Calculated properties

[r2SCAN meta-GGA] Cu18NaP18Sr17 in No. 164, (10-11) surface plane: surface energy = 1.03 J m⁻²
[r2SCAN meta-GGA] IrLa2Ni3 in No. 166, (10-11) surface plane, non-spin-polarized: surface energy = 1.27 J m⁻²
[r2SCAN meta-GGA] AsErOZn in No. 129, (103) surface plane (remark: may be polar): surface energy = 0.96 J m⁻²
[r2SCAN meta-GGA] BiNa3O4 in No. 13, (011) surface plane: surface energy = 0.69 J m⁻²
[r2SCAN+D4] Te in No. 221, (100) surface plane: surface energy = 0.29 J m⁻²
[r2SCAN meta-GGA] Al4Ce3Si6 in No. 164, (10-15) surface plane: surface energy = 0.90 J m⁻²
[r2SCAN meta-GGA] ErPt2Si2 in I4/mmm, (103) surface: surface energy = 1.22 J m⁻²
[r2SCAN meta-GGA] LaIn3 in Pm-3m, (100) surface: surface energy = 0.81 J m⁻²
[r2SCAN meta-GGA] Au2HgMg3 in No. 123, (111) surface plane: surface energy = 0.85 J m⁻²
[r2SCAN meta-GGA] Na2ZrO3 in C2/c, (10-1) surface: surface energy = 0.81 J m⁻²
[r2SCAN+rVV10] ScPt6Sb in P4/mmm, (001) surface: surface energy = 1.71 J m⁻²
[r2SCAN meta-GGA] Cs8F48H8Hg7Ru in No. 1, (10-2) surface plane: surface energy = 0.13 J m⁻²
[r2SCAN meta-GGA] Ga3Mn5 in No. 65, (001) surface plane: surface energy = 1.41 J m⁻²
[r2SCAN meta-GGA] Hf6NiBi2 in P-62m, (21-30) surface, no spin: surface energy = 1.53 J m⁻²
[r2SCAN meta-GGA] MgTi5N6 in C2/m, (10-1) surface: surface energy = 1.44 J m⁻²
[r2SCAN meta-GGA] AgLa4O7 in No. 2, (121) surface plane: surface energy = 0.75 J m⁻²
[DFT (PBEsol)] BaCu2Ga in No. 166, (10-14) surface plane: surface energy = 0.84 J m⁻²
[r2SCAN meta-GGA] HfZr2 in No. 191, (0001) surface plane: surface energy = 2.10 J m⁻²
[DFT (PBEsol)] Sc2Ir3Al in Cmmm, (131) surface: surface energy = 2.08 J m⁻²
[r2SCAN+rVV10] Br6GdNa3 in No. 14, (11-1) surface plane: surface energy = 0.28 J m⁻²
[r2SCAN meta-GGA] AlAsCdS in No. 160, (01-18) surface plane: surface energy = 0.69 J m⁻²
[r2SCAN+rVV10] AgGaSeS in Cc, (20-1) surface: surface energy = 0.53 J m⁻²
[r2SCAN+rVV10] PtSe in No. 84, (121) surface plane: surface energy = 1.13 J m⁻²
[r2SCAN meta-GGA] Hf2Ti3Ge3 in P63/mcm, (10-12) surface: surface energy = 1.58 J m⁻²